Compound  Symmetry  System  Theory  Remark  Result
tetragonal V3Ge2  #127  no spin  r2SCAN  -  E_form -0.27 eV atom⁻¹
cubic NiPbF6  #225  -  r2SCAN  -  E_form -2.12 eV atom⁻¹
tetragonal FeAgLaBaO5  #129  -  r2SCAN+U  -  E_form -2.30 eV atom⁻¹
InAl2As3  Imm2  light: lamp, lifetime: 1, gap: HSE06, bands: semilocal  AMSET (on r2SCAN's bands)  -  electron mobility μn in the solar cell 1219.7 cm2/V·s; hole mobility (μh) of the cell's absorber 179.6 cm2/V·s
tetragonal InRuCaGe2  #129  -  r2SCAN  -  magnetic moment 0.00 μB per atom
orthorhombic V3Mg5O8  #63  -  r2SCAN+U  -  cell volume per atom 9.6 Å3/atom
TiMnH  P4/nmm  (110) surface  r2SCAN  -  E_vac − EF 4.24 eV
P4O9  P21/m  -  r2SCAN+rVV10  -  mass density 2.76 g cm⁻³; energy relative to competing phases 45 meV atom⁻¹; crystal binding energy relative to isolated atoms 5.12 eV atom⁻¹
monoclinic HgCuO2  #12  start: HSE06  G₀W₀@HSE06  -  bandgap from single-shot GW on top of HSE06 2.68 eV; spin-conserving Eg^dir (G0W0/HSE06) 2.71 eV; energy separation between spin-up and spin-down conduction band minima from one-shot GW on HSE06 0.00 eV; energy separation between spin-up and spin-down valence band maxima from one-shot GW on HSE06 0.00 eV
Ru3AlSb4  Pmn21  -  r2SCAN+rVV10  -  calculated bandgap 0.00 eV
Gd3Y13O23  P1  -  r2SCAN  -  calculated bandgap 1.21 eV
rhombohedral TaGaCo2S6  #166  -  r2SCAN+rVV10  -  calculated bandgap 0.00 eV
monoclinic Ta3Fe5O15  #15  -  r2SCAN  -  E_form -2.21 eV atom⁻¹
trigonal manganese ditelluride  #164  (0001) facet  r2SCAN+rVV10  -  E_vac − EF 5.05 eV
trigonal ScY9B14O3  #156  -  r2SCAN  -  magnetic moment 0.00 μB per atom
hexagonal vanadium monoarsenide  #194  -  r2SCAN+rVV10  -  largest atomic magnetic moment 1.53 Bohr magnetons; saturation magnetisation μ_0M_s 0.00 T; modulus of the electron spin polarization P(EF) 0.00 %; E(lowest non-FM order) − E(FM) -94.4 meV per magnetic atom
Ca3As2  R-3c  -  r2SCAN  -  magnetic moment 0.00 μB per atom
rhombohedral TaHf7Mg3Na3N14  #146  -  r2SCAN  -  calculated bandgap 1.49 eV
monoclinic dimolybdenum trioxide  #11  -  r2SCAN  -  magnetic moment 0.00 μB per atom
rhombohedral PtIr3Sc3PaSb3Te  #160  -  r2SCAN  -  mass density 10.27 g cm⁻³; crystal binding energy relative to isolated atoms 5.67 eV atom⁻¹
rhombohedral Sn4AuSc  #160  -  PBEsol  -  K0 58 GPa
MgNi6Ga  P4/mmm  double counting: fixed, bands: pbesol, kelvin: 600  PBEsol+DMFT at 600 K with a fixed double counting, paramagnetic  -  calculated paramagnetic-phase band gap from dynamical mean-field theory 0.0 eV; DMFT mass renormalization 1.73; Sommerfeld parameter γ per f.u. in dynamical mean-field theory (DMFT) 56.5 mJ/(mol K²); largest long-lived local moment of the paramagnet along a single axis from dynamical mean-field theory 0.21 Bohr magnetons; maximum DMFT instantaneous local moment √⟨m_z²⟩ 1.01 Bohr magnetons
rhombohedral TiAl3Li2Cs3F18  #160  -  HSE06  -  calculated bandgap 7.09 eV
Fe2CuGe  P63/mmc  -  r2SCAN  -  E_form 0.22 eV atom⁻¹
Sr2TeO5  C2/m  no spin  r2SCAN  -  E_form -2.32 eV atom⁻¹
orthorhombic RuMg  #20  -  r2SCAN  -  magnetic moment 0.12 μB per atom
SrRh2Ge4  P63/mmc  -  r2SCAN  -  cell volume per atom 19.2 Å3/atom
ThScPt2  Fm-3m  (311) surface  r2SCAN  perhaps lowered by a distortion  surface energy per unit area 1.03 J/m^2
Rb4SeS3  Cmmm  start: HSE06  GW (G₀W₀@HSE06)  -  calculated bandgap 4.03 eV
triclinic CrBa2N3  #2  -  r2SCAN  -  cell volume per atom 18.0 Å3/atom
Sr3LaWN5  P21  -  r2SCAN  -  mass density 5.35 g cm⁻³; crystal binding energy relative to isolated atoms 5.15 eV atom⁻¹
orthorhombic MgHoPS  #62  no spin  r2SCAN+rVV10  -  E_form -1.67 eV atom⁻¹